Computed values

When Sc2Co3Pd [P6_3/mmc] is calculated with r2SCAN, the ω_p is 3.03 eV, the root-mean-square Fermi velocity is 3.46 ×10⁵ m/s, the product of electrical resistivity ρ and carrier mean free path λ is 21.6 ×10⁻¹⁶ Ω m², the ω_p,min is 2.92 eV, the Drude plasma energy (maximum over directions) is 3.08 eV and the ρλ product along the best axis is 20.2 ×10⁻¹⁶ Ω m². We ran r2SCAN on SrPtGe2 [Cmcm] and found that its mean Bader charge on strontium atoms is 1.41 e, its mean Bader charge on platinum atoms is -1.21 e and its mean Bader charge on germanium atoms is -0.10 e. We ran r2SCAN+rVV10 shifted to the HSE06 gap on Sr2HgAsP [Cmc2_1] and found that its long-wavelength index of refraction is 3.18, its high-frequency relative permittivity is 10.1, its index of refraction at 589 nm is 3.63, its long-wavelength birefringence is 0.141, its birefringence at a wavelength of 589 nm is 0.140 and its photon energy at which the direct absorption coefficient reaches 1 μm⁻¹ is 1.07 eV. When Sr3Al2O6 [I4/mmm] is calculated with r2SCAN, the CBM effective mass is 0.68 m_e. We ran r2SCAN on Li3Np2ZrS6 [C2/m] and found that its formation enthalpy is -1.83 eV atom⁻¹. When LaBiGeO5 [Pbca] is calculated with r2SCAN, the O 2p electron count per atom (filled states) is 4.9 and the band center ε_2p − E_VBM of occupied O states is -1.83 eV. When NiCuGa [Cm] is calculated with r2SCAN, the CIELAB lightness is 74, the colour parameter a* is 7, the colour coordinate b* is 1 and the chroma in the CIE L*a*b* colour space is 7. When SrSn2Se4 [Pnma] is calculated with r2SCAN with spin–orbit coupling, the VB spin splitting is 0.00 meV, the valence-band spin-splitting coefficient α is 0.00 eV Å, the conduction band spin-splitting energy is 0.00 meV and the CB spin-splitting coefficient α is 0.00 eV Å. When C10H14CoN4O8 [P-1] is calculated with r2SCAN+rVV10, the magnetic moment is 0.08 μB/atom. We ran HSE06 on Mg4P6N12S [I-43m] and found that its theoretical bandgap energy is 6.35 eV. We ran r2SCAN on Ag6SeF5 [C2/m] and found that its D(E_F) is 0.52 per eV per atom. When La3YIn [Cmcm] is calculated with r2SCAN, the electric field gradient V_zz at Y is 3.31 ×10²¹ V/m², the asymmetry parameter η of the Y EFG tensor is 0.48, the electric field gradient V_zz at In is 5.08 ×10²¹ V/m², the asymmetry parameter η of the In EFG tensor is 0.73, the magnitude of C_Q(In) is 94.9 MHz and the maximum indium nuclear quadrupole resonance (NQR) frequency is 15.1 MHz. When LaY2Mg [P4/mmm] is calculated with r2SCAN, the G is 20.1 GPa, the elastic modulus (E) is 50.8 GPa, the Poisson's ratio is 0.26, the crystallographic density D_x is 4.43 g/cm^3, the incompressibility K is 35.0 GPa and the universal anisotropic index is 6.5. When Au2SbSe [Cm] is calculated with r2SCAN, the shortest Au–Se bond length is 2.57 angstrom, the shortest Au–Sb bond length is 2.64 angstrom and the shortest Sb–Se bond length is 2.64 angstrom. When SrCmAtO6 [P-31c] is calculated with r2SCAN, the shortest At–O bond length is 2.01 angstrom, the nearest-neighbour distance d(Cm–O) is 2.34 angstrom and the shortest Sr–O bond length is 2.57 angstrom. When Ni2IrS4 [Imma] is calculated with r2SCAN, the partial DOS of Ni 3d states at E_F per eV and Ni atom is 0.71, the partial DOS of Ir 5d states at E_F per eV and Ir atom is 0.62 and the partial DOS of S 3p states at E_F per eV and S atom is 0.49. When Mn2Rh3Pt4 [C2/m] is calculated with r2SCAN, the D(E_F) is 0.97 per eV per atom. When NaSr3RhO6 [R-3c] is calculated with r2SCAN, the saturation magnetization is 0.15 T and the spin polarisation at the Fermi level is -100 %. When V2Al5 [P4/mbm] is calculated with r2SCAN, the volume is 16.0 Å3/atom. When Y3InO [I4/mmm] is calculated with r2SCAN, the single-crystal elastic constant C11 is 104 GPa, the single-crystal elastic constant C12 is 85.2 GPa, the single-crystal elastic constant C13 is 38.2 GPa, the single-crystal elastic constant C33 is 126 GPa, the single-crystal elastic constant C44 is 39.5 GPa and the single-crystal elastic constant C66 is 59.9 GPa. When CuTaTe2 [P2_1/m] is calculated with r2SCAN, the Te 5p electron count per atom (filled states) is 4.4 and the tellurium 5p band centre (filled states only, Fermi level at zero) is -3.81 eV. We ran r2SCAN on Y2Rh5Zn2Ga [P4/mbm] and found that its D(E_F) is 0.53 per eV per atom. We ran r2SCAN on V3Mn [Pm-3n] and found that its partial DOS of V 3d states at E_F per eV and V atom is 0.86 and its partial DOS of Mn 3d states at E_F per eV and Mn atom is 1.27. We ran r2SCAN shifted to the HSE06 gap with spin–orbit coupling on AuNpO2(TeO3)2 [C2/m] and found that its theoretical absorption onset relative to the band gap is 0.00 eV, its photon energy at which the direct absorption coefficient reaches 10 μm⁻¹ is 1.39 eV, its α_dir(589 nm) is 5.8 per μm and its ideal PCE at 0.5 μm absorber thickness (direct transitions only) is 33.0 %.